Within r2SCAN+rVV10, the reaction O-[C3H9Si]* + AlHMe2 → O-AlHMe* + [C3H9Si]Me (AlHMe2 = hydridodimethylaluminium) at a full inhibitor layer of (dimethylamino)trimethylsilane (bound by SiMe3(NMe2) + H* → SiC3H9* + C2H7N; 0.7 per nm²) on methyl-terminated amorphous SiO2 with residual OH (2.8 Si-CH3 and 1.4 OH per nm²), a model of SiOCH (1.45 nm² cell) (remark: not checked against measurements; one patch of a glass that a learned potential made; the slab may have a lower form) is found to have an ETS relative to the separated reactants of 0.43 eV, a surface reaction barrier starting from the adsorbed state of 1.32 eV, a reaction energy with the products still adsorbed, referenced to the separated reactants of -0.79 eV and a reaction energy from the separated reactants to the separated products of -0.38 eV. The reaction HfCp2Cl2 → Hf(C5H5)2Cl* + Cl* (HfCp2Cl2 = dichlorobis(cyclopentadienyl)hafnium) at a full inhibitor layer of butanethiol (bound by BuSH → C4H9S* + ½ H2; 6.1 per nm²), less one molecule per cell, on W (110), bare (1.48 nm² cell, gas at 10 Pa) was studied in transition-state theory on optB88-vdW//r2SCAN+rVV10 (remark: not checked against measurements; a product has no bond to the surface, and might desorb; from a constrained structure, not a true saddle; its electronic state is in doubt; the reference layer relaxed to a lower form; with estimated vibrations), where its log10 of the rate constant of the reverse reaction in s⁻¹ at 250 °C equals 9.7. The reaction N-H* + HfCl4 → N-HfCl3* + HCl at a full inhibitor layer of butanethiol (bound by BuSH + NH2* → C4H9S* + NH3; 3.8 per nm²), less one molecule per cell, on aminated (001) surface of monoclinic HfO2 with bridging NH2 and OH densities of 3.8 and 3.8 nm⁻², respectively (1.06 nm² cell) was studied in r2SCAN+rVV10 (remark: an unconfirmed saddle; the slab has a lower form), where its transition-state Bader charge of the reacting N atom equals -1.55 e, its transition-state Bader charge of the reacting H atom equals 0.31 e, its transition-state Bader charge of the reacting Hf atom equals 2.48 e and its transition-state Bader charge of the reacting Cl atom equals -0.36 e. H2 adsorbed on TiN(111), with a full layer of O in the places of the next N, and H on one O in three, carrying the product of O-H* + MoO2Br2 → O-MoO2Br* + HBr (0.93 nm² cell) was studied in rev-vdW-DF2//r2SCAN+rVV10 (remark: not checked against measurements; the reference surface relaxed to a lower form), where its E_ads of the molecule (negative = bound) equals -0.07 eV. The reaction AlHMe2 → AlMe2* + H* (AlHMe2 = hydridodimethylaluminium) at a full inhibitor layer of butanethiol (bound by BuSH → C4H9S* + ½ H2; 6.1 per nm²), less one molecule per cell, on Cu (111), bare (1.48 nm² cell, gas at 10 Pa) was studied in transition-state theory on optB88-vdW//r2SCAN+rVV10 (remark: not checked against measurements; assumes that the H is carried off; with estimated vibrations), where its log10 of the net rate per site in s⁻¹ at 150 °C, ignoring competing reactions equals 4.5, its log10 of the net rate per site in s⁻¹ at 250 °C, ignoring competing reactions equals 4.5 and its log10 of the net rate per site in s⁻¹ at 350 °C, ignoring competing reactions equals 4.4. Within transition-state theory on rev-vdW-DF2//r2SCAN+rVV10, the reaction Ru(EtCp)2 → C14H17Ru* + H* (by C-H scission, with the H going to the surface's O; Ru(EtCp)2 = bis(ethylcyclopentadienyl)ruthenium) at a full inhibitor layer of (dimethylamino)trimethylsilane (bound by SiMe3(NMe2) → SiC3H9* + C2H6N*; 1.1 per nm²) on Ru(0001), with a quarter layer of O in hcp hollows (2×2) (1.76 nm² cell, gas at 10 Pa) (remark: not checked against measurements; from a constrained structure, not a true saddle; the inhibitors move aside, over an unknown barrier; with estimated vibrations) is found to have a log k (base 10, k in s⁻¹) for the surface reaction from the adsorbed state at 250 °C of -7.6.